Simulation summary

We ran r2SCAN meta-GGA on a Zn atom (bonded to 5 O; 3.58 Å from the defect) at an O vacancy holding one H (charge +1; as H on metal; the missing O was bonded to 1 Ga and 3 Zn; nearest metals Ga at 1.8 Å, Zn at 2.3 Å, Zn at 2.4 Å, Zn at 2.5 Å and Zn at 3.6 Å) in gallium zinc oxide (amorphous, 1 Ga per 2 Zn) (remark: not checked against measurements; a learned potential made the glass; without the cell's charged background, about 0.2 eV higher per unit of positive charge; with the core hole its sign may differ) and found that its Zn 1s binding energy shift without final-state effects, relative to the Zn average in the defect-free film is 0.20 eV and its initial-state chemical shift of the Zn 1s XPS binding energy from the same atom's defect-free value is -0.11 eV. We ran r2SCAN meta-GGA on a Zn atom (bonded to 3 O and 1 H; to 4 O without the defect; 1.72 Å from the defect) at an O vacancy holding one H (charge +1; as H on metal; the missing O was bonded to 1 In and 3 Zn; nearest metals Zn at 1.9 Å, Zn at 1.9 Å, In at 2.4 Å, Zn at 2.8 Å and In at 3.0 Å) in amorphous In-Zn oxide (In:Zn = 1:2) (remark: not checked against measurements; a learned potential made the glass; includes a lasting rearrangement of the glass; without the cell's charged background, about 0.2 eV higher per unit of positive charge; with the core hole its sign may differ) and found that its Zn 1s binding energy shift without final-state effects, relative to the Zn average in the defect-free film is 0.66 eV and its initial-state chemical shift of the Zn 1s XPS binding energy from the same atom's defect-free value is 0.39 eV. We ran r2SCAN meta-GGA on a Zn atom (bonded to 4 O; 2.12 Å from the defect) at an O vacancy (charge +2; the missing O was bonded to 4 Zn; nearest metals Zn at 1.9 Å, Zn at 1.9 Å, Zn at 2.1 Å, Zn at 2.3 Å and Zn at 3.4 Å) in indium zinc oxide (amorphous, 1 In per 5 Zn) (remark: not checked against measurements; a learned potential made the glass; includes a lasting rearrangement of the glass; without the cell's charged background, about 0.2 eV higher per unit of positive charge; with the core hole its sign may differ) and found that its Zn 1s binding energy shift without final-state effects, relative to the Zn average in the defect-free film is -0.04 eV and its initial-state chemical shift of the Zn 1s XPS binding energy from the same atom's defect-free value is -0.19 eV.